Simulation summary

With optB86b-vdW, we obtain for URh₂Si₂ [I4/mmm] a density of states within about 0.4 eV of the Fermi level of 1.399 states/eV per atom and a largest spin moment on one atom of 1.662 μB. In the lab, URh2Si2 (I4/mmm) shows an ordered moment of 1.95 μB (ThCr2Si2 type, for U).

Calculations on TiNbCu₄Al₂ [P4/mmm] ((001)-plane biaxial strain: +2%) with SCAN+rVV10 yield a density of states within about 0.4 eV of the Fermi level of 0.508 states/eV per atom, a spin polarisation near the Fermi level of 6.27 % and a largest spin moment on one atom of 0.661 μB.

Calculations on LaAgSb [P6₃/mmc] (constrained to the LaCuSb lattice) with GGA-PBEsol yield a density of states within about 0.4 eV of the Fermi level of 0.218 states/eV per atom.

With LDA, we obtain for HfZr2Pd4As4 [Pm] a density of states within about 0.4 eV of the Fermi level of 0.246 states/eV per atom.

Calculations on ordered SrNiSn₀.₅Si₁.₅ [Cm] (+0.75% [100] uniaxial strain) with vdW-DF-C09 yield a density of states within about 0.4 eV of the Fermi level of 0.459 states/eV per atom.

With AM05, we obtain for LuY₅Bi₆ [C2/m] a density of states within about 0.4 eV of the Fermi level of 0.174 states/eV per atom.

With GGA-PBEsol, we obtain for Zr₄CoNi₃Ge₄ [I4̄2m] a density of states within about 0.4 eV of the Fermi level of 0.688 states/eV per atom.

Calculations on Pd9Ni2Au [P4/mmm] (at 9 GPa) with LDA yield a density of states within about 0.4 eV of the Fermi level of 1.492 states/eV per atom, a spin polarisation near the Fermi level of -26.95 % and a largest spin moment on one atom of 0.766 μB.